DFT results

- BeGeAs₂ in R3m, #160: SevenNet-l3i5 (machine-learned potential) second-order elastic constant C44 26.14 GPa
- HfZr₂Ti₂N₅ in R3m, #160: SevenNet-l3i5 (machine-learned potential) second-order elastic constant C44 155.9 GPa, ν (Hill average) 0.284
- SnSi₃C₂Ge₂ in P3m1, #156: PET-OMat-S (machine-learned potential) second-order elastic constant C44 20.39 GPa
- KAgLi₂Ta₂Nb₂O₁₂ in R3, #146: MACE-MPA-0 (machine-learned potential) second-order elastic constant C44 19.20 GPa, frequency of the highest optical mode at Γ in the computed cell 879.8 cm-1, ν (Hill average) 0.302, aggregate compressional wave velocity V_P 4.412 km s⁻¹, transverse acoustic velocity v_T in polycrystalline form 2.349 km s⁻¹, Debye temperature from elastic constants 336.7 K
- MnCuZn2 in P4/mmm: SevenNet-l3i5 (machine-learned potential) second-order elastic constant C44 43.50 GPa, ν (Hill average) 0.362, aggregate compressional wave velocity V_P 4.372 km s⁻¹, transverse acoustic velocity v_T in polycrystalline form 2.034 km s⁻¹, Debye temperature from elastic constants 288.4 K
- Al2AsSb in P3m1: PET-OMat-S (machine-learned potential) second-order elastic constant C44 27.18 GPa
- Hf₂ZrTa₃N₆ in P3m1, #156: PET-MAD-S 1.6 (machine-learned potential) second-order elastic constant C44 173.7 GPa, ν (Hill average) 0.202
- ScHf2C3 in P-3m1: SevenNet-0 (machine-learned potential) second-order elastic constant C44 151.0 GPa